Computed values

formula, symmetry, system, method, remark, result
Rb3BiO3, #198, -, r²SCAN, -, ΔEf -1.47 eV/atom
Pd2W2Mo3N3, #156, -, r²SCAN, with spin-orbit coupling, formation energy ΔEcp relative to the most competing phases 66 meV per atom
OsSi2P4, #1, (2-11) surface plane, r²SCAN, may be polar, specific surface energy 1.42 J/m2
KBa(NH)(NH2), #11, (001) surface plane, r2SCAN+rVV10, the crystal distorts in a learned potential, IE (semilocal DFT) 2.21 eV; electron affinity (semilocal DFT) 0.77 eV
Ti8Ir4PtAu3Zn2, #65, -, r²SCAN, -, B0 176 GPa
PbHf(BO3)2, #148, -, r²SCAN, -, ΔEf -2.73 eV/atom
Pt2ThO4, #88, -, r²SCAN, -, electronic dielectric permittivity εel (r2SCAN meta-GGA) 8.12
Ni3Mo4O15, #2, -, r2SCAN+U+rVV10, -, B0 113 GPa
Ta3VP4, #194, (11-20) surface plane, r²SCAN, -, work function φ 4.31 eV
LaNb3O9, #12, (001) surface plane, GGA-PBEsol, -, specific surface energy 0.76 J/m2
Li2Mg3BeIn2Te8, C2, -, r2SCAN+rVV10, -, net magnetic moment μ 0.00 μB/atom
ordered K0.5Na0.5MgH3, #155, -, HSE06, -, calculated band gap 3.84 eV
Ca2CoFeO5, #46, -, r²SCAN, -, modulus of rigidity 60 GPa; elastic modulus (E) 157 GPa
LiMgZnAlS4, Pc, (032) surface, r²SCAN, -, specific surface energy 0.58 J/m2
YSc2Ge6SbTe12, #12, (101) surface plane, r²SCAN, -, specific surface energy 0.31 J/m2
monoclinic aluminum niobate, -, (010) surface plane, r²SCAN, -, specific surface energy 1.05 J/m2